Simulation summary

| compound | symmetry | system | functional | remark | result |
|---|---|---|---|---|---|
| RuMoNb6 | I4/mmm | Au dopant on a Ru site (Au_Ru), 1 out of 4 | PBEsol | - | density of states within about 0.4 eV of the Fermi level 0.741 states/eV per atom |
| Zr3O | R-3c | - | PBEsol | - | density of states within about 0.4 eV of the Fermi level 0.607 states/eV per atom |
| Co2Ta9S6 | P-62m | Ni dopant on a Co site (Ni_Co), 1 out of 4 | HISS | - | density of states within about 0.4 eV of the Fermi level 0.319 states/eV per atom |
| InNb3 | Pm-3n | - | M06-SX | - | density of states within about 0.4 eV of the Fermi level 0.904 states/eV per atom |
| BiWSc2O8 | Cmmm | neutral Bi on the Sc site (Bi_Sc), 24-atom simulation cell | r²SCAN | - | density of states within about 0.4 eV of the Fermi level 0.042 states/eV per atom |
| PtY2Si3 | P6/mmm | Ge dopant on a Si site (Ge_Si), 1 out of 12 | AM05 | - | density of states within about 0.4 eV of the Fermi level 0.336 states/eV per atom |
| In2PtCa8 | P-1 | Sn dopant on an In site (Sn_In), 1 out of 6 | HSE06 | - | density of states within about 0.4 eV of the Fermi level 0.537 states/eV per atom |
| MnCr4AgSe8 | I-4m2 | Sb dopant on a Se site (Sb_Se) (next to 3 Cr and 1 Mn), 1 out of 16 | HSE06 | - | density of states within about 0.4 eV of the Fermi level 0.185 states/eV per atom; spin polarisation near the Fermi level 43.55 %; net spin moment of the cell 31.06 μB; largest spin moment on one atom 4.447 μB |
| Pd8Ru | I4/mmm | - | LDA | - | density of states within about 0.4 eV of the Fermi level 1.636 states/eV per atom; spin polarisation near the Fermi level 0.19 %; largest spin moment on one atom 0.887 μB |
| Cu4Ca3Sr | P3m1 | Ni dopant on a Cu site (Ni_Cu) (site 2 of 4), 1 out of 16 | HSE12 | - | density of states within about 0.4 eV of the Fermi level 0.471 states/eV per atom |
| Zn3CuAgLa | P-6m2 | neutral missing Zn atom (V_Zn), 36-atom simulation cell | PBEsol | - | density of states within about 0.4 eV of the Fermi level 0.502 states/eV per atom |
| Y2Ni4ZnAs3 | P-4m2 | - | r²SCAN-L | - | density of states within about 0.4 eV of the Fermi level 0.556 states/eV per atom |
| La2MgN2 | I4/mmm | - | LDA | - | density of states within about 0.4 eV of the Fermi level 0.325 states/eV per atom |
| Fe11Si5 | Pm-3m | - | r²SCAN | - | density of states within about 0.4 eV of the Fermi level 0.706 states/eV per atom; spin polarisation near the Fermi level -7.41 %; largest spin moment on one atom 2.773 μB |
| Pb4Ni3La4 | R3 | - | LDA | - | density of states within about 0.4 eV of the Fermi level 0.783 states/eV per atom |
| Al8Ni2PtIrRu4 | Fmm2 | - | mBEEF | - | density of states within about 0.4 eV of the Fermi level 0.242 states/eV per atom; energy of mixing from Ru2PtNiAl4 and Ru2IrNiAl4 in the Pmm2 structure 0.962 meV/atom |
| Al4IrEuSi2 | P4/mmm | Rh dopant on an Ir site (Rh_Ir), 1 out of 4 | v2-sregTM | - | density of states within about 0.4 eV of the Fermi level 0.564 states/eV per atom; spin polarisation near the Fermi level 56.71 %; net spin moment of the cell 27.21 μB; largest spin moment on one atom 6.448 μB |
| WNb2CN2 | P-6m2 | S dopant on a N site (S_N), 1 out of 8 | r²SCAN-L | - | density of states within about 0.4 eV of the Fermi level 0.260 states/eV per atom |
| Ti2FeRh2CuAl2 | P-4m2 | neutral Ti-on-Fe antisite, 32-atom cell | PBEsol | - | density of states within about 0.4 eV of the Fermi level 0.518 states/eV per atom; spin polarisation near the Fermi level 3.14 %; net spin moment of the cell 1.144 μB; largest spin moment on one atom 0.593 μB |
| BaPtBiO6 | P312 | - | LDA | - | density of states within about 0.4 eV of the Fermi level 0.614 states/eV per atom |
| RhSrGe3 | I4mm | neutral Ge on the Rh site (Ge_Rh), 25-atom simulation cell | BEEF-vdW | - | density of states within about 0.4 eV of the Fermi level 0.343 states/eV per atom |
| AuNi4Ho | F-43m | - | LDA (VWN) | - | density of states within about 0.4 eV of the Fermi level 2.383 states/eV per atom; spin polarisation near the Fermi level -71.50 %; largest spin moment on one atom 3.741 μB |
| Cr3W3Pt2 | R32 | - | optB86b-vdW | - | density of states within about 0.4 eV of the Fermi level 1.052 states/eV per atom; spin polarisation near the Fermi level -10.21 %; largest spin moment on one atom 0.821 μB |
| Ga5CoU | P4/mmm | neutral missing Ga atom (V_Ga) (12-fold site), 28-atom simulation cell | mBEEF | - | density of states within about 0.4 eV of the Fermi level 0.974 states/eV per atom; spin polarisation near the Fermi level 48.77 %; net spin moment of the cell 6.514 μB; largest spin moment on one atom 1.789 μB |
| SnTiZr | P31m | - | AM05 | - | density of states within about 0.4 eV of the Fermi level 0.811 states/eV per atom |
| BiAg6Mg | P-6m2 | Au dopant on an Ag site (Au_Ag) (site 2 of 2), 1 out of 18 | r²SCAN-L | - | density of states within about 0.4 eV of the Fermi level 0.333 states/eV per atom |
| Sn3MoS4Te4 | Cm | neutral Mo on the Sn site (Mo_Sn) (3-fold site), 24-atom simulation cell | r²SCAN | - | density of states within about 0.4 eV of the Fermi level 0.472 states/eV per atom |
| Cu2Al3 | P-3m1 | Nb substituting for Cu, 1 in 18 | PBEsol | - | density of states within about 0.4 eV of the Fermi level 0.281 states/eV per atom |
| TaTiSi | P31m | - | PBEsol | - | density of states within about 0.4 eV of the Fermi level 0.789 states/eV per atom |
| Cu15Ni4Rh | P4/mmm | Fe dopant on a Ni site (Fe_Ni) (site 2 of 2), 25% Fe substitution | PBEsol | - | density of states within about 0.4 eV of the Fermi level 0.798 states/eV per atom; spin polarisation near the Fermi level -19.15 %; net spin moment of the cell 2.84 μB; largest spin moment on one atom 2.716 μB |
| AlCa3O | Pm-3m | Ta dopant on a Ca site (Ta_Ca), 1 out of 24 | LDA | doubtful | density of states within about 0.4 eV of the Fermi level 0.485 states/eV per atom |
| BiAg5Sc6 | Immm | neutral missing Ag atom (V_Ag) (site 3 of 3), 24-atom simulation cell | r²SCAN+SOC | - | density of states within about 0.4 eV of the Fermi level 0.936 states/eV per atom |